1. Ti2CdC in P63/mmc: r2SCAN compression modulus 124 GPa
2. Ag6 Cl1 F3 Mo2 O7 in P3m1: r2SCAN compression modulus 70 GPa
3. V2PtN in P63/mmc: r2SCAN compression modulus 234 GPa
4. RbW3Te3 in P63/m, no spin: r2SCAN+rVV10 compression modulus 35 GPa
5. SrPdF4 in I4/mcm: r2SCAN+rVV10 compression modulus 77 GPa
6. GdScN2 in R-3m: PBE compression modulus 167 GPa
7. B1 Li1 Rh6 in R-3: r2SCAN compression modulus 215 GPa
8. C14 WBe2 in P6_3/mmc: r2SCAN compression modulus 228 GPa
9. Ti3W2C5 in R-3m: r2SCAN compression modulus 319 GPa
10. nickel chromate in Cmcm: r2SCAN compression modulus 88 GPa
11. B1 Ni3 W2 in P6_3/mmc: r2SCAN compression modulus 299 GPa
12. Cu2S in P43212: r2SCAN compression modulus 103 GPa
13. Ce3 Co5 Ni1 in Imma: PBE compression modulus 138 GPa
14. Cs1 Se1 Tl1 in C2/m: r2SCAN+rVV10 compression modulus 20 GPa
15. Al1 Be4 Sc1 in F-43m: r2SCAN compression modulus 104 GPa
16. Mo2 Sn1 Ti1 in P4_2/mmc: r2SCAN compression modulus 194 GPa